First-principles data

amorphous InGaZnO4, In atom (bonded to 5 O; to 6 O without the defect; 2.40 Å from the defect) at an O vacancy (charge 0; the missing O was bonded to 2 In and 2 Zn; nearest metals In at 1.7 Å, Zn at 1.8 Å, In at 2.4 Å, Ga at 3.0 Å and Zn at 3.5 Å) by HSE06 on r2SCAN geometries (remark: such values missed their lab check, which had only other elements; a learned potential made the glass; includes a lasting rearrangement of the glass) => ¹¹⁵In C_Q 204 MHz